Calculated properties

Q: What does DFT (LDA) give for ordered Cd0.75Zn0.25S (space group No. 156) (-1.2% biaxial strain in the (0001) plane)?
A: The hole effective mass mh* harmonically averaged over directions is 0.338 m₀, the E_strain is 2.466 meV atom⁻¹ and the mean in-plane stress σ∥ (positive = tensile) is -1.339 GPa.